First-principles data

Q: What does r²SCAN molecular dynamics give for the recoil ejection of F from the surface of fluorinated monoclinic HfO₂(-111) with 18.3 × 10¹⁴ F atoms/cm² (outermost F atom with 1 F-Hf bond to the surface, 7.656 eV recoil along the outward surface normal, 1.31 nm² cell, 0 K, single trajectory)?
A: The F kinetic energy perpendicular to the surface at 6.35 fs is 6.05 eV, the F kinetic energy perpendicular to the surface at 13.81 fs is 4.10 eV, the F kinetic energy perpendicular to the surface at 21.24 fs is 2.92 eV, the F kinetic energy perpendicular to the surface at 31.92 fs is 1.98 eV, the F kinetic energy perpendicular to the surface at 44.6 fs is 1.46 eV and the F kinetic energy perpendicular to the surface at 58.98 fs is 1.18 eV.

Task: estimate the r²SCAN molecular dynamics result for the recoil ejection of F from the surface of initially bare cubic TaN(100), then modified (added F: 2.6 per nm²) (outermost F atom with 1 F-Ta bond to the surface, 6.326 eV recoil along the outward surface normal, 0.77 nm² cell, 0 K, single trajectory) (remark: the fragment may still share charge with the slab where its flight was stopped).
Answer: F kinetic energy perpendicular to the surface at 6.99 fs 5.00 eV, F kinetic energy perpendicular to the surface at 15.15 fs 3.49 eV, F kinetic energy perpendicular to the surface at 23.18 fs 2.60 eV, F kinetic energy perpendicular to the surface at 34.36 fs 1.98 eV and F kinetic energy perpendicular to the surface at 46.91 fs 1.65 eV

Task: estimate the r²SCAN molecular dynamics result for the recoil ejection of F from the surface of TiN(111), with a full layer of F in the places of the next N (F atom 0.02 Å below the topmost atom, with 3 F-Ti bonds to the surface, 7.286 eV recoil along the outward surface normal, 0.93 nm² cell, 0 K, single trajectory).
Answer: F kinetic energy perpendicular to the surface at 6.41 fs 6.28 eV, F kinetic energy perpendicular to the surface at 13.59 fs 4.64 eV, F kinetic energy perpendicular to the surface at 20.55 fs 3.46 eV, F kinetic energy perpendicular to the surface at 30.39 fs 2.39 eV, F kinetic energy perpendicular to the surface at 42.17 fs 1.74 eV and F kinetic energy perpendicular to the surface at 53.34 fs 1.43 eV